At the r2SCAN+SOC level, hexagonal InSr3N3 (space group P63/m) shows a VB spin splitting of 0.00 meV, a linear-in-k valence-band spin-splitting parameter of 0.00 eV Å, a conduction-band spin splitting Δc of 0.00 meV and a spin-splitting strength α in the conduction band of 0.00 eV Å. At the r2SCAN+U level, rhombohedral PbNiSe2O8 (space group R-3) shows an electron effective mass mn* (density of states) of 0.48 mₑ, a 300 K effective density of conduction-band states NC of 8.2e+18 per cm³, an energy separation to the next conduction band of the same spin of 0.72 eV, an energy of the opposite-spin conduction band minimum above the CBM of 0.06 eV, an effective mass of holes of 6.1 mₑ and a hole density-of-states effective mass of 9.0 mₑ. At the r2SCAN meta-GGA level, rhombohedral BiAcCa2O6 (space group R3) shows an effective mass of holes in the a–b plane of 3.5 mₑ and a hole effective mass along the c axis of 5.0 mₑ. At the r2SCAN meta-GGA level, tetragonal NbKSi2O7 (space group P4bm) shows an electron occupation of the 2p subshell per oxygen atom of 5.1 and a VBM-referenced center of mass of the occupied O 2p partial DOS of -2.50 eV. According to r2SCAN meta-GGA, cubic InZnMgY (space group F-43m) has an electron occupation of the 4d subshell per yttrium atom of 2.7, an Y 4d-band center vs. EF (occupied states) of -2.52 eV, an electron occupation of the 3d subshell per zinc atom of 10, a Zn 3d-band center vs. EF (occupied states) of -7.73 eV, an electron occupation of the 5s subshell per indium atom of 1.3 and an In 5s-band center vs. EF (occupied states) of -6.36 eV. According to r2SCAN meta-GGA, tetragonal GaPd3Y2Ge4 (space group P-4m2) has an interband contribution to ε2 at 0.5 eV of 48, an interband contribution to ε2 at 0.75 eV of 40, an interband contribution to ε2 at 1 eV of 28, an interband contribution to ε2 at 1.25 eV of 22, an interband contribution to ε2 at 1.5 eV of 22 and an interband contribution to ε2 at 2 eV of 19. According to r2SCAN meta-GGA, tetragonal Ni2LiP2 (space group I4/mmm) (remark: metallic, and in good metals electrons carry most of the heat) has a carrier thermal conductivity at room temperature according to the Wiedemann–Franz law of 35 W/(m·K), a K/G of 2.73, a longitudinal acoustic velocity of 6.35 km s⁻¹, a transverse speed of sound of 3.15 km s⁻¹, a mean acoustic wave velocity of 3.53 km s⁻¹, a θD of 451 K and a theoretical minimum κL of 1.3 W/(m·K). According to r2SCAN meta-GGA, Ba3Pd2ScO9 (space group P-3m1) has an average QTAIM charge of Ba of 1.59 e, an average QTAIM charge of Pd of 1.57 e, an average QTAIM charge of Sc of 2.07 e and an average QTAIM charge of O of -1.11 e. At the r2SCAN meta-GGA level, rhombohedral MgSiF6 (magnesium hexafluorosilicate) (space group R-3) shows an electron effective mass mn* (density of states) of 0.57 mₑ, a 300 K effective density of conduction-band states NC of 1.1e+19 per cm³, an effective mass of holes of 10 mₑ, a hole density-of-states effective mass of 18 mₑ, an effective valence band density of states (300 K) of 2e+21 per cm³ and an E(VB) − E(VB−1) of 0.00 eV. At the r2SCAN+rVV10 level, monoclinic Nb2GaTe4 (space group C2/m) shows a L* value of 70, a colour parameter a* of -1, a b* of -2 and a C* (CIELAB color) of 2. At the HSE06 hybrid DFT level, SrCd2ZnF8 (space group P-1) shows a theoretical Eg (direct) of 5.99 eV and a theoretical band gap including spin-orbit coupling of 5.80 eV. At the HSE06 hybrid DFT level, zuktamrurite (iron diphosphide) shows a theoretical band gap Eg of 1.57 eV. Experimentally, it has a band gap of 0.4 eV (C18).